zirconium dioxide (ZrO2) [Pbcn]; SCAN; harmonic average of the effective mass of holes over crystal directions 2.215 mₑ